At the rev-vdW-DF2 level, CH2NH2* on Al-terminated RuAl(100) shows a q_Bader(ads) of -0.86 e, a ΔΦ (after minus before adsorption) at one adsorbate per 1.07 nm² of -0.36 eV and a highest-frequency harmonic mode of the adsorbate of 3387 cm-1.
According to PBEsol on HSE06 geometries, the N_i defect in m-ZrO2 (charge +2, spin 1/2, about C1 symmetry, nucleus: Zr with 7 O at 2.03 to 2.28 Å, 2.96 Å from the atom with the most spin) has a ⁹¹Zr nuclear quadrupole coupling constant (NQCC) of -27.3 MHz and a Voronoi atomic spin population ρ of 0.011 electrons.
According to r2SCAN+rVV10, a free-standing TiO2(101) thin film (rutile, P42/mnm, 6 cation layers) (2×1 supercell, 3 H2O adsorbed on each surface per 50 Å² cell) (remark: not checked against measurements; sensitive to the arrangement of H) has an average bond length of 2-fold cation-coordinated OH at the termination with the lower vacuum level of 2.01 Å, an average Bader charge of OH bridging 2 cations on the termination with the lower vacuum level of -0.62 e, an average bond length of H2O bonded to 1 cation on the surface with the lower vacuum level of 2.18 Å and an average partial charge (Bader) on H2O attached to 1 cation on the face where the vacuum level is lower of 0.02 e.
At the rev-vdW-DF2//r2SCAN+rVV10 level, the reaction GeH4(g) → GeH3* + H* (dissociative adsorption; GeH3 goes to the Si adatom and H to the Si rest atom) at an adatom and the nearest rest atom (bare Si and bare Si) on 2×2 adatom structure of clean Si(111) (periodic surface cell, 1.54 nm²) (remark: r2SCAN+rVV10 missed its lab check on barriers) shows an E_a (relative to the adsorbed state) of 0.77 eV, an energy of the transition state above the separated reactants of 0.49 eV, an energy barrier of the reverse step of 2.22 eV and a max(E_j − E_i) over all states i and later states j of the reaction path of 0.77 eV.
According to rev-vdW-DF2, interstitial Ti inside the layer in free-standing monolayer 1T-PtSe2 (remark: not checked against measurements) has a ΔH_f for q = 0 with hcp Ti as the reservoir of -0.72 eV.
At the r2SCAN+rVV10 level, Sn(NMe2)4 adsorbed on Ru(0001), with a quarter layer of O in hcp hollows (2×2) (undissociated, 0.99 molecules/nm²) (remark: at best metastable, as a reacted form is lower in r2SCAN+rVV10; a bond of the surface opens) shows a d_min(Sn_ads-Ru_surf) of 2.83 Å, a d_min(N_ads-Ru_surf) of 2.15 Å, a largest Sn-N bond length change upon adsorption of 0.363 Å, a largest C-N bond length change upon adsorption of 0.014 Å and a largest C-H bond length change upon adsorption of 0.014 Å.
According to HSE06-D3//r2SCAN+rVV10, BF3 adsorbed on fluorinated monoclinic HfO2(001), with 7.6 bridging F per nm² (coverage 0.95 per nm², intact) (remark: not checked against measurements; one of several forms of this termination; the surface is metastable, as it has a lower form) has an adsorption energy E_ads (negative = exothermic) of -1.32 eV.
According to r²SCAN, a Ga atom (bonded to 4 O; 2.91 Å from the defect) at interstitial H (charge +1; as a hydroxyl; nearest metals Ga at 2.4 Å, In at 2.7 Å, In at 2.8 Å, Ga at 2.9 Å and Zn at 3.0 Å) in amorphous multicomponent oxide with In, Ga and Zn cations in a mole ratio of 2:1:1 (remark: not checked against measurements; a learned potential made the glass; without the cell's charged background, about 0.2 eV higher per unit of positive charge; with the core hole its sign may differ) has an initial-state chemical shift of the Ga 1s binding energy from its mean in the defect-free film of 0.29 eV and an initial-state gallium 1s core-electron binding energy minus that of the same atom without the defect of 0.10 eV.